formula & symmetry & system & functional & remark & result \\
\hline
BeCu2SnTe4 & I-42m & - & r2SCAN meta-GGA & - & density of states within about 0.2 eV of the Fermi energy 0.085 states/eV per atom \\
calcium palladium aluminum germanide CaPdAlGe & R3m, No. 160 & - & DFT-LDA & - & density of states within about 0.2 eV of the Fermi energy 0.525 states/eV per atom; mean Fermi velocity ⟨v$_{F}$⟩ 5.018 10⁵ m/s \\
Hf-Ni-Sn compound HfNi$_{6}$Sn & P4/mmm, No. 123 & - & r²SCAN+SOC & - & density of states within about 0.2 eV of the Fermi energy 0.370 states/eV per atom \\
α-Ge & - & - & GGA-PBEsol & - & density of states within about 0.2 eV of the Fermi energy 0.019 states/eV per atom \\
CuSn & P21/m & - & GGA-PBEsol & - & density of states within about 0.2 eV of the Fermi energy 0.334 states/eV per atom; mean Fermi velocity ⟨v$_{F}$⟩ 10.95 10⁵ m/s \\
rock-salt GaAs & - & - & GGA-PBEsol & - & density of states within about 0.2 eV of the Fermi energy 0.541 states/eV per atom; mean Fermi velocity ⟨v$_{F}$⟩ 9.686 10⁵ m/s; E − E$_{ZB}$ 267.6 meV atom⁻¹ \\
Hf-Ru-Cu compound Hf$_{3}$Ru$_{2}$Cu & P4/mmm, No. 123 & - & r2SCAN meta-GGA & - & density of states within about 0.2 eV of the Fermi energy 0.488 states/eV per atom \\
SnSi$_{2}$CGe$_{2}$ & Imm2, No. 44 & - & optB88-vdW & - & density of states within about 0.2 eV of the Fermi energy 0.216 states/eV per atom \\
orthorhombic NiGe & Pnma & +2% uniaxial strain along [001] & HSEsol & - & density of states within about 0.2 eV of the Fermi energy 0.205 states/eV per atom; strain energy per atom 1.880 meV atom⁻¹; uniaxial stress (tension positive) 2.781 GPa \\
Ta-Nb compound Ta$_{3}$Nb$_{4}$ & I4/mmm, No. 139 & +0.75% equibiaxial strain in (110) & r²SCAN+D3(BJ) & - & density of states within about 0.2 eV of the Fermi energy 1.407 states/eV per atom; strain energy per atom 1.211 meV atom⁻¹; ⟨σ$_{∥}$⟩ (tension positive) 1.242 GPa \\
Nb-Pd compound NbPd$_{4}$ & I4/m, No. 87 & - & WC & - & density of states within about 0.2 eV of the Fermi energy 0.791 states/eV per atom \\
Mn-Tl-Al compound Mn$_{4}$TlAl & Cmmm, No. 65 & - & vdW-DF3-opt2 & - & density of states within about 0.2 eV of the Fermi energy 0.994 states/eV per atom \\
Ta-Pt compound Ta$_{5}$Pt & C2/m, No. 12 & - & r²SCAN+D3(BJ) & - & density of states within about 0.2 eV of the Fermi energy 0.594 states/eV per atom \\
Ti-Pt-Sn compound Ti$_{6}$PtSn & Pm$\bar{3}$, No. 200 & - & r2SCAN meta-GGA & - & density of states within about 0.2 eV of the Fermi energy 1.005 states/eV per atom \\
V-Cu compound V$_{3}$Cu$_{2}$ & I4/mmm, No. 139 & - & r2SCAN meta-GGA & - & density of states within about 0.2 eV of the Fermi energy 0.701 states/eV per atom \\
BaCrF6 & R-3m & +0.5% biaxial strain in the (0001) plane & r2SCAN meta-GGA & doubtful: the run may have ended in a false, metastable or unconverged electronic or spin state & density of states within about 0.2 eV of the Fermi energy 0.638 states/eV per atom; spin polarization around the Fermi energy 100 % \\